Simulation summary

Q: What does rev-vdW-DF2 give for orthorhombic ordered BaS0.75Te0.25 (Pmmm, no. 47)?
A: The mean atomic volume is 36.0 Å3/atom.